We ran MEAM (force field) on L10 VPt ((001) plane strained biaxially by +2%) and found that its strain-induced change in total energy is 28.76 meV atom⁻¹ and its mean in-plane stress (negative in compression) is 16.21 GPa.

We ran DFT-r2SCAN on Na (Im-3m) (-1.5% biaxial strain in the (111) plane) (remark: doubtful: the k-mesh, or the interpolation on it, may be too coarse) and found that its strain-induced change in total energy is 0.575 meV atom⁻¹.

When tetragonal InGa2P2As (I-4m2, no. 119) ((001) plane strained biaxially by +3.6%, remaining dimensions unchanged) is calculated with BEEF-vdW, the strain-induced change in total energy is 24.45 meV atom⁻¹ and the mean in-plane stress (negative in compression) is 4.268 GPa.

We ran DFT-PBEsol on Sc2FeRuIn2 (Amm2) (+1.2% uniaxial strain along [100]) and found that its strain-induced change in total energy is 1.275 meV atom⁻¹ and its applied uniaxial stress (σ > 0 for tension) is 1.940 GPa.

When rhombohedral VPbO2 (R-3m, no. 166) (uniaxial [1-100] strain of +3%) is calculated with CHGNet 0.3.0 (machine-learned potential), the strain-induced change in total energy is 0.800 meV atom⁻¹ and the applied uniaxial stress (σ > 0 for tension) is 1.617 GPa.

We ran DFT-PBEsol on rhombohedral CdGaSbSe (R3m, no. 160) ((0001) plane strained biaxially by -3%, remaining dimensions unchanged) and found that its strain-induced change in total energy is 23.94 meV atom⁻¹ and its mean in-plane stress (negative in compression) is -4.254 GPa.

We ran MACE-MPA-0 (machine-learned potential) on L12 Ni3Fe (Pm-3m, no. 221) ((001) plane strained biaxially by +1.2%) and found that its strain-induced change in total energy is 2.760 meV atom⁻¹ and its mean in-plane stress (negative in compression) is 3.199 GPa.

When GaAl2N3 (I4/mmm) (-0.8% biaxial strain in the (001) plane) is calculated with DFT-r2SCAN, the strain-induced change in total energy is 1.656 meV atom⁻¹ and the mean in-plane stress (negative in compression) is -3.841 GPa.

When orthorhombic Al4P3Sb (Amm2, no. 38) (uniaxial [100] strain of +1%) is calculated with PET-OMat-S (machine-learned potential), the strain-induced change in total energy is 0.672 meV atom⁻¹ and the applied uniaxial stress (σ > 0 for tension) is 0.969 GPa.

We ran DFT-r2SCAN on TaP (I41md) (+0.8% biaxial strain in the (001) plane) and found that its strain-induced change in total energy is 2.472 meV atom⁻¹ and its mean in-plane stress (negative in compression) is 3.209 GPa.

We ran MACE-MPA-0+D3(BJ) (machine-learned potential) on zinc-blende aluminum arsenide (F-43m, no. 216) (strained +1.2% in shear between [001] and [110]) and found that its strain-induced change in total energy is 0.500 meV atom⁻¹ and its shear stress is 0.589 GPa.

We ran PET-MAD-S 1.6 (machine-learned potential) on Ba2WO5 (Pnma) (+2% uniaxial strain along [001]) and found that its strain-induced change in total energy is 2.176 meV atom⁻¹ and its applied uniaxial stress (σ > 0 for tension) is 2.258 GPa.

We ran rigid-ion Morse (force field) on monoclinic monocalcium aluminate (P21/m, no. 11) (+2.4% uniaxial deformation along [100], cell otherwise fixed) and found that its strain-induced change in total energy is 6.887 meV atom⁻¹ and its applied uniaxial stress (σ > 0 for tension) is 8.757 GPa.

When PbHfO3 (R3m) (-2.25% biaxial strain in the (0001) plane) is calculated with PET-OMat-S+D3(BJ) (machine-learned potential), the strain-induced change in total energy is 13.10 meV atom⁻¹ and the mean in-plane stress (negative in compression) is -6.584 GPa.

When CdGa2O4 (P-42m) (+1.2% biaxial strain in the (001) plane) is calculated with SevenNet-0 (machine-learned potential), the strain-induced change in total energy is 1.588 meV atom⁻¹ and the mean in-plane stress (negative in compression) is 1.411 GPa.

When Cd4HgSSe4 (R3m) (+1.6% biaxial strain in the (0001) plane) is calculated with Stillinger-Weber (force field), the strain-induced change in total energy is 4.751 meV atom⁻¹ and the mean in-plane stress (negative in compression) is 1.717 GPa.

We ran DFT-HSE06 on monoclinic Ge5C (P21, no. 4) (uniaxial [010] strain of +1.5%) (remark: doubtful) and found that its strain-induced change in total energy is 0.605 meV atom⁻¹.

We ran MACE-MPA-0 (machine-learned potential) on trigonal yttrium orthoaluminate (P3m1, no. 156) ((0001) plane strained biaxially by -2%) and found that its strain-induced change in total energy is 11.64 meV atom⁻¹ and its mean in-plane stress (negative in compression) is -7.319 GPa.

We ran DFT-PBEsol on monoclinic Cd2Zn2Se3Te (Pm, no. 6) (strained +2.25% in shear between [001] and [010]) and found that its strain-induced change in total energy is 0.776 meV atom⁻¹ and its shear stress is 0.416 GPa.

When Ga4B2As3Sb3 (P3m1) (+1.5% biaxial strain in the (0001) plane, other dimensions held) is calculated with DFT-HSE06, the strain-induced change in total energy is 4.865 meV atom⁻¹ and the mean in-plane stress (negative in compression) is 2.217 GPa.

When tetragonal MgIn2GeN4 (I-42m, no. 121) ((100) plane strained biaxially by -0.5%) is calculated with PET-OMAD-S (machine-learned potential), the strain-induced change in total energy is 0.381 meV atom⁻¹ and the mean in-plane stress (negative in compression) is -0.896 GPa.

When triclinic Zn6S2TeSe3 (P1, no. 1) (uniaxial [001] strain of -0.75%) is calculated with DFT-PBEsol, the strain-induced change in total energy is 0.318 meV atom⁻¹ and the applied uniaxial stress (σ > 0 for tension) is -0.610 GPa.

When tetragonal SrAgO2 (P4/mmm, no. 123) (+1.6% uniaxial deformation along [001], cell otherwise fixed) is calculated with SevenNet-l3i5 (machine-learned potential), the strain-induced change in total energy is 1.478 meV atom⁻¹ and the applied uniaxial stress (σ > 0 for tension) is 1.883 GPa.

When CdSnSiO5 (C2/c) (-2.4% uniaxial strain along [001]) is calculated with MACE-MPA-0+D3(BJ) (machine-learned potential), the strain-induced change in total energy is 4.026 meV atom⁻¹ and the applied uniaxial stress (σ > 0 for tension) is -4.411 GPa.

We ran EAM (force field) on cubic Co2FeAl (Fm-3m, no. 225) (+1.5% uniaxial deformation along [111], cell otherwise fixed) and found that its strain-induced change in total energy is 2.447 meV atom⁻¹ and its applied uniaxial stress (σ > 0 for tension) is 4.158 GPa.

We ran DFT-PBEsol on monoclinic CdHg2ZnS4 (Cm, no. 8) (-1.5% uniaxial deformation along [100], cell otherwise fixed) and found that its strain-induced change in total energy is 1.752 meV atom⁻¹ and its applied uniaxial stress (σ > 0 for tension) is -1.603 GPa.

When BeAl2Te3Se (P1) (-1.5% uniaxial strain along [100]) is calculated with DFT (LDA), the strain-induced change in total energy is 0.801 meV atom⁻¹ and the applied uniaxial stress (σ > 0 for tension) is -0.628 GPa.

We ran PET-OMat-S (machine-learned potential) on rhombohedral GeSi8C (R3m, no. 160) ((10-10) plane strained biaxially by +1.5%) and found that its strain-induced change in total energy is 4.917 meV atom⁻¹ and its mean in-plane stress (negative in compression) is 2.814 GPa.

When orthorhombic Rb2K3AgO2Te (Pmm2, no. 25) ((100) plane strained biaxially by +3%, remaining dimensions unchanged) is calculated with DFT-PBEsol, the strain-induced change in total energy is 9.330 meV atom⁻¹ and the mean in-plane stress (negative in compression) is 1.476 GPa.

When Zr2Pt2GaSb (I-42d) (+2.4% uniaxial strain along [110], other dimensions held) is calculated with DFT-PBEsol, the strain-induced change in total energy is 8.411 meV atom⁻¹ and the applied uniaxial stress (σ > 0 for tension) is 5.411 GPa.

We ran SCAN+rVV10 on rhombohedral ScSnSbTe4 (R3m, no. 160) (uniaxial [0001] strain of -2%) and found that its strain-induced change in total energy is 1.747 meV atom⁻¹ and its applied uniaxial stress (σ > 0 for tension) is -0.847 GPa.

We ran DFT-PBEsol on Sc2AlN3 (I4/mmm) (+2% biaxial strain in the (001) plane) and found that its strain-induced change in total energy is 10.27 meV atom⁻¹ and its mean in-plane stress (negative in compression) is 7.667 GPa.